Simulation summary

Within GGA-PBE, Al on the Sc site in In1 N3 Sc1 Y1 (I4mm, No. 107) (1-in-5 replacement) is found to have a substitution energy of 2.28 eV.